First-principles data

When tetragonal BiY4CaSe4 (space group I4/m, tetragonal) is calculated with r2SCAN+rVV10, the minimum principal-axis plasma energy ħω_p,min is 3.65 eV, the middle principal plasma frequency normalised by the highest is 0.73, the fraction of incident solar radiation absorbed by a flat surface is 51 %, the visible light transmittance of a film 200 nm thick is 9 %, the plasmonic quality factor −ε_1/ε_2 at 555 nm is 0.00 and the reflectance (555 nm) is 14 %.
We ran r2SCAN+rVV10 on orthorhombic Lu3AsSeS (space group Imm2, orthorhombic) and found that its minimum principal-axis plasma energy ħω_p,min is 4.68 eV, its middle principal plasma frequency normalised by the highest is 0.95, its fraction of incident solar radiation absorbed by a flat surface is 42 %, its visible light transmittance of a film 10 nm thick is 80 %, its plasmonic quality factor −ε_1/ε_2 at 633 nm is 0.73 and its reflectance (633 nm) is 41 %.